| Compound | Space group | System | Method | Remark | Maximum zone-center phonon frequency (no LO-TO splitting) [cm-1] |
|---|---|---|---|---|---|
| CoCuAl4 | C2/m | - | MACE-MPA-0 (machine-learned potential) | without LO-TO splitting | 386 |
| MoNiPd₃ | C2/c | - | EAM (force field) | without LO-TO splitting | 226 |
| carbon diselenide | P4₂/mnm | P = 2 GPa | HSE06+D3 | without LO-TO splitting | 1312 |
| Cs₂I₆InLa | P4/mmm | - | MACE-MPA-0 (machine-learned potential) | without LO-TO splitting | 133 |
| BaCaO₆Ti₂ | Pmm2 | lattice fixed to that of BaSrTi₂O₆ | GGA-PBEsol | without LO-TO splitting | 784 |
| Zr2CoPtSi2 | C2/m | - | PET-OMat-S (machine-learned potential) | without LO-TO splitting | 374 |
| AuMn₃Ti₂ | P6₃/mmc | - | GGA-PBEsol | without LO-TO splitting | 347 |
| Co₂Ir₃Mo | C2/m | - | GGA-PBEsol | without LO-TO splitting | 263 |
| La₃Mn₂O₇ | I4/mmm | - | GGA-PBEsol | doubtful; without LO-TO splitting | 668 |
| Ru2NiAl | P4/mmm | - | PET-OMat-S (machine-learned potential) | without LO-TO splitting | 350 |
| Cu₂F₁₂Mg | P-4m2 | - | SevenNet-l3i5+D3(BJ) (machine-learned potential) | without LO-TO splitting | 601 |
| Au₉NiTa₂ | P4/mmm | - | GGA-PBEsol | without LO-TO splitting | 155 |
| CrMoC2 | P-6m2 | - | GGA-PBEsol | without LO-TO splitting | 727 |
| Al₅Rh₂Ti | P2/m | - | MACE-MPA-0 (machine-learned potential) | without LO-TO splitting | 314 |
| RbNaLiNiO2 | I-4m2 | - | GGA-PBEsol | without LO-TO splitting | 656 |
| RhRuTi₆ | I4/mmm | - | HSE06 hybrid DFT | without LO-TO splitting | 307 |